Computed values

Q: What does DFT-r2SCAN give for the (001) surface of Li5Cu2Ni3O10 (space group P-1)?
A: The specific surface energy is 1.28 J/m2.

Task: estimate the r2SCAN with the RPA's correction result for a neutral Pt vacancy in SrPd2Pt3 (space group P6/mmm).
Answer: formation energy of a neutral Pt vacancy including the random phase approximation correction 2.05 eV

Q: What does r2SCAN+rVV10 give for the copper chromium sulfide Cu2CrS4 (space group P-42m)?
A: The sliding energy barrier is 6.53 meV/Å² and the energy barrier for interlayer sliding at the more resistant gap if two exist is 6.53 meV/Å².

Q: What does r2SCAN, against HSE06's band edges give for the Br_i defect in indium tin oxide In4Sn3O12 (space group P-1)?
A: The donor ionization energy is 0.30 eV, the acceptor level position above Ev is 2.46 eV and the deepest defect energy level (above the VBM or below the CBM, whichever is closer) is 1.29 eV.

Task: estimate the DFT (LDA) result for the lead germanide PbGe7 (space group P-43m).
Answer: volume per atom 24.2 A^3/atom

Q: What does DFT-r2SCAN give for PtS (space group P42/m)?
A: The calculated E_gap is 0.46 eV.
Measurements on PtS (tetragonal, B17, P42/mmc) find an optical gap of 0.8 eV (polycrystal).

Task: estimate the DFT-r2SCAN result for a (110) slab of NaBa4Al2B8O18Br3 (space group P42nm).
Answer: specific surface energy 0.85 J/m2

Q: What does r2SCAN+rVV10, against HSE06's band edges give for In on Cd's site in CdZn4Te4Se (space group Imm2)?
A: The donor ionization energy is 0.38 eV and the deepest defect energy level (above the VBM or below the CBM, whichever is closer) is 0.38 eV.

Q: What does r2SCAN+rVV10 give for the yttrium selenide YSe2 (space group Immm)?
A: The mass density is 5.39 g cm⁻³, the signed distance to the hull of all other phases (positive above) is 41 meV atom⁻¹ and the cohesive energy Ec is 5.06 eV/atom.

Q: What does DFT-r2SCAN give for the iron nickel copper germanide FeNiCuGe2 (space group Pmma)?
A: The mass density is 8.18 g cm⁻³, the signed distance to the hull of all other phases (positive above) is 40 meV atom⁻¹, the cohesive energy Ec is 4.28 eV/atom and the electronic density of states at the Fermi level N(EF) is 0.39 per eV per atom.

Q: What does DFT-r2SCAN give for the lanthanum molybdenum oxide La2Mo3O12 (space group C2/c)?
A: The hole polaron level depth (ε_pol − E_VBM) is 2.73 eV and the STH binding energy is 0.941 eV.

Task: estimate the r2SCAN+D4 result for MoSeS (space group P-3m1).
Answer: rigidity modulus 35 GPa and elastic modulus 86 GPa

Q: What does G0W0@r2SCAN give for sapphire (Al2O3)?
A: The offset of the lowest direct bandgap above the fundamental bandgap in one-shot GW before excitonic corrections is 0.00 eV.

Task: estimate the DFT-r2SCAN result for the (210) surface of W7Mo24Zn (space group Fm-3m).
Answer: specific surface energy 3.37 J/m2

Task: estimate the RPA, on RPBE's structures result for a (110) slab of manganese vanadium germanide Mn2VGe (space group Fm-3m) (sites: 1) (remark: relaxed again to a volume 12% smaller than its try's).
Answer: adsorption energy ΔE_ads of H at the random-phase approximation (RPA) level -0.83 eV

Q: What does DFT (LDA) give for La4B6O15 (space group C2/c)?
A: The volume per atom is 10.3 A^3/atom.